First-principles data

We ran HSE06 on La8Ge3AsTe4 [R-3m] and found that its average DOS within approximately ±0.4 eV of the Fermi level is 0.202 states/eV per atom.

We ran r2SCAN+rVV10 on a neutral S vacancy (site 4 of 5) in Ti2Mo2S5Te3 [P3m1] (36-atom cell) and found that its average DOS within approximately ±0.4 eV of the Fermi level is 0.482 states/eV per atom.

We ran HLE17 on NbRu3Ge2 [P4/mmm] and found that its average DOS within approximately ±0.4 eV of the Fermi level is 0.630 states/eV per atom.

When v_Ta^{×} in HfTaFe4 [F-43m] (24-atom supercell) is calculated with HSE06, the average DOS within approximately ±0.4 eV of the Fermi level is 0.460 states/eV per atom, the spin polarisation near the Fermi level is 4.08 % and the maximum site-projected spin moment is 2.845 μB.

When As_Mn in MnCo2Ge [Fm-3m] (dopant: As, 25%) is calculated with PBEsol, the average DOS within approximately ±0.4 eV of the Fermi level is 0.500 states/eV per atom, the spin polarisation near the Fermi level is 13.12 %, the net magnetic moment of the simulation cell (spin only) is 18 μB and the maximum site-projected spin moment is 3.163 μB.

When Sb_Sn in SnSi6C [P3m1] (1 of 4 replaced) is calculated with SCAN, the average DOS within approximately ±0.4 eV of the Fermi level is 0.123 states/eV per atom.

We ran r2SCAN on Pb_Si in A15 trivanadium silicide [Pm-3n] (dopant: Pb, 25%) and found that its average DOS within approximately ±0.4 eV of the Fermi level is 1.056 states/eV per atom.

When ordered SrGa0.5Al3.5 [P-4m2] is calculated with optB88-vdW, the average DOS within approximately ±0.4 eV of the Fermi level is 0.261 states/eV per atom.

When substitutional vanadium on the Mo site (6-fold site) in ordered W0.5Mo4.5Ge3 [C2] (1 of 18 replaced) is calculated with r2SCAN+rVV10+SOC, the average DOS within approximately ±0.4 eV of the Fermi level is 0.618 states/eV per atom.

We ran r2SCAN+D3(BJ) on v_Au^{×} (2-fold site) in AuTeH [P-1] (36-atom supercell) and found that its average DOS within approximately ±0.4 eV of the Fermi level is 0.130 states/eV per atom.

When Ga_Al (site 1 of 2) in Cu3Al [P3m1] (dopant: Ga, 25%) is calculated with LDA (remark: doubtful: the k-mesh, or the interpolation on it, may be too coarse), the average DOS within approximately ±0.4 eV of the Fermi level is 0.297 states/eV per atom.

When a neutral Zn vacancy (7-fold site) in Ba2Zn6Sn3 [P31m] (33-atom cell) is calculated with r2SCAN (remark: doubtful: the average over energy may be far from the value at the Fermi level itself, and can even change the other way), the average DOS within approximately ±0.4 eV of the Fermi level is 0.293 states/eV per atom.

When v_Nb^{×} (site 3 of 3) in Nb5Ru3 [P4/mmm] (32-atom supercell) is calculated with mBEEF, the average DOS within approximately ±0.4 eV of the Fermi level is 0.980 states/eV per atom.

We ran r2SCAN on Nb_Ta (site 1 of 2) in HfTa3C4 [I4/mmm] (1 of 12 replaced) and found that its average DOS within approximately ±0.4 eV of the Fermi level is 0.277 states/eV per atom.

When C_N (next to 3 Nb and 3 Zr) in ordered Hf0.5Zr0.5NbN2 [P-6m2] (1 of 16 replaced) is calculated with HSE06, the average DOS within approximately ±0.4 eV of the Fermi level is 0.307 states/eV per atom.

When ordered Ba0.5Sr0.5Mg2 [F-43m] is calculated with LAK, the average DOS within approximately ±0.4 eV of the Fermi level is 0.768 states/eV per atom.